Simulation summary

At the ωB97M-V/SMD//B3LYP-D4 level, the first intermediate in the aqueous cleavage of the Si-O bond of Si(OH)2-O in the ring Si(OH)2O(SiH2O)3 (a cluster model of SiO2) by H3PO4 (3 further explicit waters, etchant at 1 mol/L, associative path; at this point: adduct) shows a Si-O Wiberg bond order (bond to the leaving group) of 0.62, an intrinsic atomic orbital charge on the central Si of 1.87 e and an intrinsic atomic orbital charge on the leaving O of -0.99 e. At the ωB97M-V/SMD//B3LYP-D4 level, Si(CH3)3–OCH2CH3 in aqueous solution (before reaction begins at the bond denoted by the dash) shows a Si-O Wiberg bond order (bond to the leaving group) of 0.72, an intrinsic atomic orbital charge on the central Si of 1.59 e, an intrinsic atomic orbital charge on the leaving O of -0.76 e, a HOMO energy of -9.865 eV and a LUMO energy (may be a diffuse state) of 1.121 eV.